HSE06 hybrid DFT run on GaP, W_i center finished: distance from the W atom to its nearest neighbour, Ga (charge +2) = 2.53 Å, distance from the W atom to its nearest neighbour, Ga (charge +1) = 2.50 Å, distance from the W atom to its nearest neighbour, Ga (charge 0) = 2.50 Å
HSE06 hybrid DFT run on CuAu-I AlGaAs2, W_i center, alloy with an ordered atomic arrangement finished: distance from the W atom to its nearest neighbour, Ga (charge +3) = 2.69 Å, distance from the W atom to its nearest neighbour, Ga (charge +2) = 2.62 Å, distance from the W atom to its nearest neighbour, Ga (charge +1) = 2.57 Å, distance from the W atom to its nearest neighbour, Ga (charge 0) = 2.53 Å